At the r²SCAN+rVV10 level, the band of the O-H stretch of hydrogen-bonded OH bonded to Si (the higher in wavenumber of 2 such; one mode per cell) at the reacting site before the step O-H* + Si(nPr)(OMe)3 → O-Si(OMe)3* + C3H8 on a-SiO2 surface at a coverage of 4.1 OH/nm² (cell covering 1.5 square nanometres) (remark: such values missed their lab check in r2SCAN+rVV10; one small patch, and a learned potential made the glass) shows an ω_harm of 3604 cm-1 and a harmonic wavenumber with deuterium substituted for hydrogen of 2624 cm-1. According to r²SCAN+rVV10, the band of the bend of OH bonded to two Hf (mixed with the motion of the slab's own bonds; the 5th highest in wavenumber of 5 such; one mode per cell) at the reacting site before the step O-H* + RuCp2 → O-Ru(C5H5)* + CpH on hydroxylated monoclinic HfO2(-111) with terminal and bridging OH densities of 2.3 and 2.3 nm⁻² respectively (cell covering 1.3 square nanometres) (remark: such values missed their lab check in r2SCAN+rVV10) has an ω_harm of 582 cm-1. At the PBEsol level, the band of the rock of CH3 bonded to Si (the 3rd highest in wavenumber of 3 such; one mode per cell) at the reacting site after the step N-H* + SiMe3(NMe2) → N-SiMe3* + HNMe2 on NH2/H-terminated Si(100)-(2×1) (one of each per dimer, all NH2 on the same side of the dimer row) (cell covering 1.2 square nanometres) (remark: the product may have lower forms) shows an ω_harm of 631 cm-1. At the r²SCAN+rVV10 level, the band of the rock of CH2 bonded to C and Ir (mixed with the rock of CH3 bonded to C; one mode per cell) at the reacting site after the step ZnEt2 → ZnEt* + Et* on bare Ir(111) surface (cell covering 1.0 square nanometres) (remark: such values missed their lab check in r2SCAN+rVV10; noisy force constants; the product may have lower forms) shows an ω_harm of 664 cm-1 and a harmonic wavenumber with deuterium substituted for hydrogen of 496 cm-1. At the r²SCAN+rVV10 level, the band of the bend of CH bonded to two C (the 3rd highest in wavenumber of 9 such; 2 modes per cell) at the reacting site after the step N-H* + SiPh(OMe)3 → N-SiPh(OMe)2* + MeOH on (0001) face of beta-Si3N4 carrying 6.0 NH2 sites and 6.0 NH sites per nm² (cell covering 1.5 square nanometres) (remark: such values missed their lab check in r2SCAN+rVV10; the product may have lower forms) shows a harmonic band position averaged over modes with intensities as weights of 1205 cm-1 and a harmonic wavenumber with deuterium substituted for hydrogen of 884 cm-1. According to PBEsol, the band of the O-H stretch of OH bonded to Al (one mode per cell) at the reacting site after the step O-H* + HfCl4 → O-HfCl3* + HCl on hydroxylated α-Al2O3(1-102) with terminal and bridging OH densities of 4.1 and 4.1 nm⁻² (cell covering 1.2 square nanometres) (remark: such values missed their lab check in r2SCAN+rVV10; the product may have lower forms) has an ω_harm of 3744 cm-1.